We ran PBEsol ΔSCF on r2SCAN+rVV10 geometries on a Pt atom (bonded to 4 C, and to 2 Ge of the surface) of intact adsorbed Pt(MeCp)Me3 on unpassivated germanium (100) in the p(2×2) tilted-dimer structure (coverage 0.78 × 10¹⁴ cm⁻²) (remark: not checked against measurements; partly dissociated, with a bond stretched by over 18%; at best metastable, as a reacted form is lower; less sure for a transition metal in a compound) and found that its core-level Pt 4f7/2 binding-energy shift (relative to Pt bonded to 8 C in gaseous Pt(MeCp)Me3) is -1.35 eV.